Computed values

At the transition-state theory on ωB97M-V//r2SCAN+rVV10 level, HfCl4 adsorbed on a full inhibitor layer of ethanol (bound by EtOH + OH* → C2H5O* + H2O; 3.4 per nm²), less one molecule per cell, on amorphous MoO3 with 4.1 OH per nm² (a model of molybdenum's native oxide) (1.46 nm² cell, gas at 10 Pa) (remark: not checked against measurements; one patch of a glass that a learned potential made; with estimated vibrations) shows a log10(θ) at adsorption-desorption equilibrium for the intact molecule, 250 °C, reactions ignored of -0.6.
At the transition-state theory on rev-vdW-DF2//r2SCAN+rVV10 level, HfCl4 adsorbed on a full inhibitor layer of (3-aminopropyl)triethoxysilane (bound by APTES → SiC7H18NO2* + C2H5O*; 1.3 per nm²) on clean W(110) (surface cell area 1.48 nm², p = 10 Pa) (remark: not checked against measurements; the adsorbed precursor has a lower state, perhaps behind a barrier; the reference layer relaxed to a lower form; with estimated vibrations) shows a log10(θ) at adsorption-desorption equilibrium for the intact molecule, 250 °C, reactions ignored of -9.1.
According to transition-state theory on r2SCAN+rVV10, bis(ethylcyclopentadienyl)ruthenium adsorbed on a full inhibitor layer of butanoic acid (bound by nPrCOOH → C4H7O2* + ½ H2; 5.6 per nm²), less one molecule per cell, on clean (100) surface of TiN (surface cell area 1.78 nm², p = 10 Pa) (remark: not checked against measurements; with estimated vibrations) has a log10(θ) at adsorption-desorption equilibrium for the intact molecule, 250 °C, reactions ignored of -7.9.
According to transition-state theory on r2SCAN+rVV10, tetrakis(ethylmethylamido)hafnium adsorbed on 4H-SiC(0001) slab with every top-layer silicon atom terminated by one OH group (surface cell area 1.80 nm², p = 10 Pa) (remark: not checked against measurements; on the hexagonally stacked one of this polytype's two terraces) has a log10(θ) at adsorption-desorption equilibrium for the intact molecule, 250 °C, reactions ignored of -8.9.
According to transition-state theory on ωB97M-V//r2SCAN+rVV10, HfCl4 adsorbed on a full inhibitor layer of 1,2-ethanedithiol (bound by ethanedithiol + OH* → C2H5S2* + H2O; 3.3 per nm²) on a-HfO2 (6.7 OH/nm²) (surface cell area 1.19 nm², p = 10 Pa) (remark: not checked against measurements; one patch of a glass that a learned potential made; with estimated vibrations) has a log10(θ) at adsorption-desorption equilibrium for the intact molecule, 250 °C, reactions ignored of -2.1.
At the transition-state theory on r2SCAN+rVV10 level, MoO2Cl2 adsorbed on a full inhibitor layer of butanethiol (bound by BuSH → C4H9S* + ½ H2; 5.6 per nm²) on bare Cu(110) (1.08 nm² cell, gas at 10 Pa) (remark: not checked against measurements; with estimated vibrations) shows a log10(θ) at adsorption-desorption equilibrium for the intact molecule, 400 °C, reactions ignored of -10.0.
At the transition-state theory on rev-vdW-DF2//r2SCAN+rVV10 level, HfCl4 adsorbed on a full inhibitor layer of butanethiol (bound by BuSH + NH2* → C4H9S* + NH3; 3.4 per nm²) on NH2- and H-passivated Si(100)-(2×1) with one of each on every dimer and the NH2 groups lined up on a single side of the row (surface cell area 1.18 nm², p = 10 Pa) (remark: not checked against measurements; with estimated vibrations) shows a log10(θ) at adsorption-desorption equilibrium for the intact molecule, 250 °C, reactions ignored of -6.1.
At the transition-state theory on rev-vdW-DF2//r2SCAN+rVV10 level, MoO2Cl2 adsorbed on a full inhibitor layer of (dimethylamino)dimethyl(3,3,3-trifluoropropyl)silane (bound by SiMe2(C2H4CF3)(NMe2) + H* → SiC5H10F3* + C2H7N; 2.1 per nm²) on a-SiO2 (4.1 OH/nm²) (surface cell area 1.45 nm², p = 10 Pa) (remark: not checked against measurements; one patch of a glass that a learned potential made; the slab has a lower form; with estimated vibrations) shows a log10(θ) at adsorption-desorption equilibrium for the intact molecule, 400 °C, reactions ignored of -10.1.
At the transition-state theory on r2SCAN+rVV10 level, MoCl5 adsorbed on a full inhibitor layer of aniline (bound by aniline → C6H6N* + ½ H2; 3.3 per nm²), less one molecule per cell, on clean Ru(10-10) (surface cell area 0.92 nm², p = 10 Pa) (remark: not checked against measurements; r2SCAN+rVV10's magnetism here may be an artefact; with estimated vibrations) shows a log10(θ) at adsorption-desorption equilibrium for the intact molecule, 400 °C, reactions ignored of 0.0.
At the transition-state theory on optB88-vdW//r2SCAN+rVV10 level, tricarbonyl(trimethylenemethane)ruthenium adsorbed on a full inhibitor layer of aniline (bound by aniline → C6H6N* + H*; 3.6 per nm²) on bare CoSi2(111), ending in a Si-Co-Si trilayer (1.10 nm² cell, gas at 10 Pa) (remark: not checked against measurements; with estimated vibrations) shows a log10(θ) at adsorption-desorption equilibrium for the intact molecule, 250 °C, reactions ignored of -7.0.
According to transition-state theory on HSE06-D3(BJ)//r2SCAN+rVV10, H2 adsorbed on a-Al2O3 at 7.2 OH nm⁻² with surface-bound O-Ru(EtCp)* from the Ru(EtCp)(pyrrolyl) + O-H* ligand-exchange step with pyrrole elimination (surface cell area 1.11 nm², p = 10 Pa) (remark: not checked against measurements; one patch of a glass that a learned potential made; the precursor's own reaction is doubtful; the reference surface relaxed to a lower form; the slab has a lower form) has a log10(θ) at adsorption-desorption equilibrium for the intact molecule, 250 °C, reactions ignored of -8.5.
At the transition-state theory on optB88-vdW//r2SCAN+rVV10 level, tetrakis(dimethylamido)hafnium adsorbed on a full inhibitor layer of (dimethylamino)trimethylsilane (bound by SiMe3(NMe2) → SiC3H9* + C2H6N*; 1.1 per nm²), less one molecule per cell, on molybdenum (110) surface with an ordered (2×1) oxygen adlayer in three-fold hollows at half-monolayer coverage (surface cell area 1.82 nm², p = 10 Pa) (remark: not checked against measurements; with estimated vibrations) shows a log10(θ) at adsorption-desorption equilibrium for the intact molecule, 250 °C, reactions ignored of 0.0.
According to transition-state theory on optB88-vdW//r2SCAN+rVV10, HfCl4 adsorbed on a full inhibitor layer of aniline (bound by aniline → C6H6N* + ½ H2; 3.4 per nm²) on W-terminated WC(0001), bare (surface cell area 0.88 nm², p = 10 Pa) (remark: not checked against measurements; the layer has a lower form; with estimated vibrations) has a log10(θ) at adsorption-desorption equilibrium for the intact molecule, 250 °C, reactions ignored of -4.9.
According to transition-state theory on rev-vdW-DF2//r2SCAN+rVV10, MoO2Cl2 adsorbed on a full inhibitor layer of butanethiol (bound by BuSH + OH* → C4H9S* + H2O; 3.0 per nm²) on hydroxylated m-ZrO2(-111), bridging OH coverage 4.5 nm⁻² (surface cell area 1.33 nm², p = 10 Pa) (remark: not checked against measurements; with estimated vibrations) has a log10(θ) at adsorption-desorption equilibrium for the intact molecule, 400 °C, reactions ignored of -1.3.